compound & functional & remark & E$_m$ of the substitutional Al–Ir vacancy pair along [1$\bar{1}$0] [eV] & E$_m$ of the substitutional Al–Ir vacancy pair along [11$\bar{1}$] [eV] & Al interstitial(cy) migration barrier along [1$\bar{1}$0] [eV] \\
\hline
migration of Al along a Σ3 [1$\bar{1}$0](112) symmetric tilt grain boundary in fcc-Ir & DFT (PBEsol) & the same calculation in r2SCAN missed its lab check & 1.44 & 1.73 & 1.56 \\